compound & space group & case & method & remark & result \\
\hline
Sn-N bond breaking by aqueous HF etchant on surface-oxidized Sn nitride (surface cluster model Sn(OH)3-NHSn(OH)3) & - & 3 further explicit waters, etchant at 1 mol/L, a path on which the metal first binds the new group & ωB97M-V/SMD//B3LYP-D4 & this method missed its lab check; the metal has fewer neighbors than in many solids, so may react far more easily than its film; the metal may hold too few waters; ωB97M-V's barriers on metals are below measured ones; forms with a further bridge, which can be much lower, were left out & gas-phase electronic contribution to ΔG‡ at 25 °C 48.3 kJ/mol; continuum solvation contribution to ΔG‡ at 25 °C 11.6 kJ/mol; ZPE contribution to ΔG‡ at 25 °C -4.6 kJ/mol; thermal enthalpy term ΔH‡_therm of the Gibbs energy of activation at 25 °C -0.5 kJ/mol; −TΔS contribution to ΔG‡ at 25 °C 0.8 kJ/mol \\
added copper atom in amorphous SiO2 of low density & - & charge +2, mean over cells' lowest sites & r2SCAN & the glass is a bond-switching model & Bader charge of Cu 1.28 e; N↑ − N↓ 1 μ_B \\
O-deficient, Y-doped monoclinic ZrO2 (P21/c), 18.8% of cation sites holding Y and 4.69% of O sites empty for charge neutrality & - & stress-free, one quasi-random Zr26Y6O61 cell & PBEsol & not checked against measurements; the polar phase is strongly distorted; a more distorted form of the stress-free polar phase is lower & energy relative to the polar orthorhombic Pca2_1 phase -21.8 meV per formula unit \\
SrNiGe & #62 & r2SCAN structure, axes b < a < c & PBEsol + Boltzmann transport with a constant mean free path & the same calculation in r2SCAN missed its lab check; so anisotropic that a polycrystal's value can lie far from the mean & effective carrier density derived from the magnitude of the averaged Hall coefficient at 295 K 1.92 ×10²² cm⁻³; μH(295 K) per nm of mean free path 1.35 cm²/(V s) \\